First-principles data

crystal	symmetry	functional	result
Ba₂AlSiP	P2₁/m, No. 11	r²SCAN+rVV10	density of states effective mass for electrons 1.6 m₀; effective conduction band density of states (300 K) 5e+19 cm⁻³; energy separation between the two lowest conduction bands 0.00 eV; effective mass of holes 0.34 m₀; density of states effective mass of holes 0.81 m₀; valence band effective density of states Nv at room temperature 1.8e+19 cm⁻³
BaHf(PO4)2	P-3	r²SCAN	me* 1.90 m₀
La₂ZrZn	P4mm, No. 99	r²SCAN	bulk modulus 32.5 GPa
Sr2Au2Zn	Immm	r²SCAN	bare plasma frequency ωpl 4.23 eV; root-mean-square Fermi velocity 7.15 ×10⁵ m/s; figure of merit ρ0λ 20.7 ×10⁻¹⁶ Ω m²; minimum unscreened plasma frequency 3.60 eV; highest plasma frequency ωp in any direction 4.54 eV; resistivity × MFP along the best axis 18.7 ×10⁻¹⁶ Ω m²
HgCo(CO₃)₂	R3̄, No. 148	HSE	theoretical minimum direct band gap 3.34 eV; theoretical Eg^SOC 3.17 eV
Ca₂CoWO₆	R3, No. 146	r²SCAN+U	absolute local spin moment on Co including SOC 2.59 μ_B
Sr4Cu	I4/m	r²SCAN	average volume per atom 43.3 Å³ per atom
Mg₆In₅Ga	Cmmm, No. 65	r²SCAN	EFG tensor eigenvalue Vzz for Ga -3.26 ×10²¹ V/m²; asymmetry parameter η of the Ga EFG tensor 0.17; size of the Ga NMR quadrupolar coupling CQ 13.5 MHz; highest pure quadrupole resonance frequency of gallium 6.78 MHz
Mg₆ZrBi	Amm2, No. 38	r²SCAN	mean Bader charge on magnesium atoms 0.78 e; mean Bader charge on zirconium atoms -2.51 e; mean Bader charge on bismuth atoms -2.20 e
SrAuScTe₃	P2₁/m, No. 11	r²SCAN+rVV10	closest Au–Te contact distance 2.75 angstrom; closest Sc–Te contact distance 2.90 angstrom; closest Sr–Te contact distance 3.32 angstrom
ZnCo₂Se₄	Fd3̄m, No. 227	r²SCAN	EFG tensor eigenvalue Vzz for Zn 0.00 ×10²¹ V/m²; EFG tensor eigenvalue Vzz for Co -2.59 ×10²¹ V/m²; asymmetry parameter η of the Co EFG tensor 0.00; size of the Co NMR quadrupolar coupling CQ 26.3 MHz; highest pure quadrupole resonance frequency of cobalt 5.64 MHz; EFG tensor eigenvalue Vzz for Se 4.15 ×10²¹ V/m²
LiV₄O₁₀	P1, No. 1	r²SCAN+U shifted to the HSE06 gap	n∞ 2.05; high-frequency dielectric constant 4.19; 589 nm refractive index 2.25; long-wavelength birefringence 0.191; birefringence Δn at 589 nm 0.444; photon energy hν at the 1 per micron onset of direct absorption 2.19 eV
V₂CrGa	Ama2, No. 40	r²SCAN	EFG tensor eigenvalue Vzz for Cr 1.58 ×10²¹ V/m²; asymmetry parameter η of the Cr EFG tensor 0.80; size of the Cr NMR quadrupolar coupling CQ 5.73 MHz; highest pure quadrupole resonance frequency of chromium 3.16 MHz; EFG tensor eigenvalue Vzz for Ga 1.56 ×10²¹ V/m²; asymmetry parameter η of the Ga EFG tensor 0.89
Sr₂OSe	P2₁/c, No. 14	r²SCAN+rVV10	2p-projected electron count per O site in the occupied bands 5.4; VBM-referenced center of mass of the occupied O 2p partial DOS -1.08 eV; 4p-projected electron count per Se site in the occupied bands 5.4; VBM-referenced center of mass of the occupied Se 4p partial DOS -0.96 eV
Sr₃Cu₃Zn₂	Cmcm, No. 63	r²SCAN	Im ε_inter at ħω = 0.5 eV 97; Im ε_inter at ħω = 0.75 eV 62; Im ε_inter at ħω = 1 eV 34; Im ε_inter at ħω = 1.25 eV 22; Im ε_inter at ħω = 1.5 eV 16; Im ε_inter at ħω = 2 eV 9.4
YbBr3	C2/m	r²SCAN+rVV10 shifted to the HSE06 gap	RI at 589 nm (close to the ab-plane normal) 2.19; index of refraction for b-polarized light (589 nm) 2.20; index of refraction at 7° to the a-axis for a wavelength of 589 nm 2.23
LaRh4Bi	F-43m	r²SCAN	bare plasma frequency ωpl 3.60 eV; root-mean-square Fermi velocity 4.34 ×10⁵ m/s; figure of merit ρ0λ 17.3 ×10⁻¹⁶ Ω m²
AlH₂Cl₃	Cmcm, No. 63	r²SCAN+rVV10	EFG tensor eigenvalue Vzz for Al -1.13 ×10²¹ V/m²; asymmetry parameter η of the Al EFG tensor 0.19; size of the Al NMR quadrupolar coupling CQ 4.01 MHz; highest pure quadrupole resonance frequency of aluminum 1.19 MHz; EFG tensor eigenvalue Vzz for H 3.17 ×10²¹ V/m²; asymmetry parameter η of the H EFG tensor 0.03
CeMnH₅	Cmcm, No. 63	r²SCAN	Fermi-level spin polarization 100 %
La₂AgAu₄Zn₃	P4̄m2, No. 115	r²SCAN	closest Au–Zn contact distance 2.53 angstrom; closest Ag–Au contact distance 2.73 angstrom; closest La–Au contact distance 3.29 angstrom
U3Ni4Si4	Immm	r²SCAN	N(EF) with SOC 1.06 per eV per atom
Fe3Al5O12	C2/m	r²SCAN+U	hole effective mass at 3 degrees from the direction perpendicular to the bc plane 12 m₀; mh* along b 19 m₀
La2Pt2Ga	Cmmm	r²SCAN	elastic shear modulus 26.3 GPa; Young's modulus 71.2 GPa; Poisson's ratio 0.35; density ρ 10.1 g/cc; bulk modulus 79.6 GPa; Ranganathan–Ostoja-Starzewski anisotropy index 0.95
Ba₄Hg₃In	I4/mmm, No. 139	r²SCAN	volume-normalised absorption cross-section of a small spherical particle in water over 400–700 nm 41 μm²/μm³; volume-normalised absorption cross-section of a small spherical particle in water over 700–1350 nm 6.7 μm²/μm³
MgZr₄Se₈	C2/m, No. 12	r²SCAN	ε1 at 633 nm 12; absorptive part ε2 of the complex permittivity for 633 nm light 7.5
LaCo	P63/mmc	r²SCAN	C11 92.6 GPa; C12 52.2 GPa; C13 23.0 GPa; C33 142 GPa; C44 15.9 GPa
CaLa₅N₆	C2/m, No. 12	r²SCAN	closest La–N contact distance 2.51 angstrom; closest Ca–N contact distance 2.59 angstrom
Sc₂Ti₄Sn₃C₃	C2/c, No. 15	r²SCAN	formation energy per atom -0.80 eV atom⁻¹
C₄H₁₀Co₂Cs₂O₁₂P₄	P2₁/c, No. 14	r²SCAN+rVV10	Néel temperature TN 4.2 K; T_ord (mean field) 18 K; Weiss temperature θW -18 K
C₁₄H₁₃BrN₂OS	P1̄, No. 2	r²SCAN+rVV10	density of states effective mass for electrons 11 m₀; effective conduction band density of states (300 K) 9.6e+20 cm⁻³; energy separation between the two lowest conduction bands 0.02 eV; effective mass of holes 4.4 m₀; density of states effective mass of holes 6.0 m₀; valence band effective density of states Nv at room temperature 3.7e+20 cm⁻³
BiSc₆O₁₂	R3̄, No. 148	r²SCAN	magnetisation μ0M 0.052 T; Fermi-level spin polarization -87 %
Cu2CdGeSe4	Pc	r²SCAN	mean Bader atomic volume of copper 15.5 Å3; mean Bader atomic volume of cadmium 21.3 Å3; mean Bader atomic volume of germanium 16.6 Å3; mean Bader atomic volume of selenium 29.1 Å3